C₄H₁₂Br₄FeP in No. 216
functional: PBEsol+SOC
net spin moment: 0.23 Bohr magnetons per atom

SrSb4O6Br2 in I4/mmm, +0.75% biaxial strain in the (001) plane
functional: r2SCAN+D3(BJ)
calculated band gap: 0.30 eV